{"formula": "Cs₃NaMn₂Cl₉", "sg": "No. 164", "xc": "HSE06", "theoretical gap of one spin [eV]": 5.28}
{"formula": "Y₆PtSe₅", "sg": "No. 12", "xc": "r2SCAN", "shear modulus [GPa]": 44.5, "Young's modulus [GPa]": 109, "Poisson ratio": 0.23, "density [g/cm³]": 6.34, "hydrostatic bulk modulus [GPa]": 66.5, "universal anisotropy index": 0.59}
{"formula": "KTl2CdBr5", "sg": "Cmc21", "xc": "r2SCAN+rVV10", "nearest neighbours (Cd–Br) [Å]": 2.75, "nearest neighbours (K–Br) [Å]": 3.05, "nearest neighbours (Tl–Br) [Å]": 3.22}
{"formula": "SrLaCuTe3", "sg": "P21/m", "xc": "r2SCAN+rVV10", "volume [Å³ per atom]": 33}